Computed values

With HISS, we obtain for a neutral missing Sc atom (next to 1 Ga and 5 Te) in Sc5GaTe4 (space group I4/m, tetragonal) (supercell of 30 atoms) a DOS near E_F (about ±0.4 eV) of 0.273 states/eV per atom.